* RbGd2AgS4 (Cmcm): r²SCAN+rVV10 effective mass of electrons 0.98 m_e